1. Fm-3m Rh(111)/P63/mmc SrIn2P2(0001): r2SCAN+rVV10 (remark: this method failed a lab check: work of separation) work of separation 2.88 J/m²
2. Pnma YFeO3(110)/R-3 NiTiO3(10-11): r2SCAN+rVV10 work of separation 2.27 J/m², shortest distance across 1.91 Å, interface dipole -1.12 eV
3. P63/m Si3N4(10-10)/P-3m1 BaMg2Sb2(10-11): r2SCAN+rVV10 work of separation 1.65 J/m², shortest distance across 2.03 Å, interface dipole 1.33 eV
4. La(111)–Ti-terminated Ti2AlC(0001) interface: r2SCAN+rVV10 work of separation 2.82 J/m², work of adhesion (at most twice the metal's surface energy) 1.70 J/m², contact angle 0 degrees, spacing 2.92 Å
5. Ibam SiSe2(100)/Cmc21 Mg2PN3(100): r2SCAN+rVV10 work of separation 0.27 J/m², shortest distance across 2.77 Å, interface dipole -0.14 eV
6. R-3m LiPb(11-20)/P63/mmc Ru(0001): r2SCAN+rVV10 work of separation 2.52 J/m², shortest distance across 2.65 Å, contact potential -1.28 eV
7. I-42d SiO2(110)/Aea2 Si2CN4(100): r2SCAN+rVV10 work of separation 1.01 J/m², shortest distance across 1.62 Å, interface dipole 0.26 eV
8. P-3m1 MgBr2(0001)/P-6c2 BaTiSi3O9(0001): r2SCAN+rVV10 work of separation 0.21 J/m², shortest distance across 3.20 Å, interface dipole -0.15 eV
9. Ia-3 Y2O3(110)/Pnma GdGaO3(100): r2SCAN+rVV10 work of separation 1.80 J/m², shortest distance across 2.20 Å, interface dipole -1.15 eV
10. Pa-3 SrN2O6(111)/C2/m MgV2O6(201): r2SCAN+rVV10 work of separation 0.69 J/m², shortest distance across 2.14 Å, interface dipole -0.31 eV
11. C2/c MgGeO3(110)/R-3m RbLaS2(10-11): r2SCAN+rVV10 work of separation 0.71 J/m², shortest distance across 2.44 Å, interface dipole 1.14 eV
12. Fd-3m LiGa(111) on Im-3m V(111): r2SCAN+rVV10 work of separation 3.18 J/m², shortest distance across 2.60 Å, contact potential -0.94 eV
13. Immm Nb3B4(001)/P63/m Nb3S4(10-10): r2SCAN+rVV10 work of separation 2.94 J/m², shortest distance across 2.38 Å, contact potential -1.13 eV
14. I4/mmm In(101) on P-3m1 CaZn2P2(0001): r2SCAN+rVV10 (remark: this method failed a lab check: work of separation) work of separation 0.73 J/m²
15. Fm-3m Ni(100)/Fm-3m TaC(100): r2SCAN+rVV10 work of separation 3.49 J/m², shortest distance across 1.93 Å, contact potential 1.42 eV
16. F-43m CuBr(100)/F-43m BeTe(100), lattice match 2: r2SCAN+rVV10 work of separation 1.35 J/m², shortest distance across 2.40 Å, interface dipole -0.19 eV
17. Pnma Sb2S3(100)/F-43m BP(110): r2SCAN+rVV10 work of separation 0.83 J/m², shortest distance across 1.90 Å, interface dipole -0.33 eV
18. CuPd(110)–B-terminated NbB2(0001) interface: r2SCAN+rVV10 work of separation 3.77 J/m², work of adhesion (at most twice the metal's surface energy) 3.77 J/m², contact angle 21 degrees, spacing 1.81 Å
19. Ag(001)–Ta-terminated tungsten carbide-structured TaN(0001) interface: r2SCAN+rVV10 work of separation 3.47 J/m², work of adhesion (at most twice the metal's surface energy) 2.59 J/m², contact angle 0 degrees, spacing 2.33 Å
20. Pm-3m YPt3(110) on P-4m2 InGaP2(100) [zincblende (110)]: r2SCAN+rVV10 (remark: this method failed a lab check: work of separation) work of separation 3.26 J/m²
21. F-43m BeTe(110)/P-4m2 AlGaAs2(112) [zincblende (110)], lattice match 4: r2SCAN+rVV10 work of separation 0.54 J/m², shortest distance across 2.24 Å, interface dipole -0.16 eV
22. F-43m AlSb(111)B on F-43m InAs(111)A, fit 4: r2SCAN+rVV10 work of separation 2.07 J/m², shortest distance across 2.51 Å, interface dipole 0.47 eV
23. Pm-3m SrTiO3(110)/F-43m ZnS(110): r2SCAN+rVV10 work of separation 1.06 J/m², shortest distance across 2.02 Å, interface dipole -1.25 eV
24. Fm-3m CdO(100) on P2/c YTaO4(11-1): r2SCAN+rVV10 work of separation 1.31 J/m², shortest distance across 2.03 Å, interface dipole -1.83 eV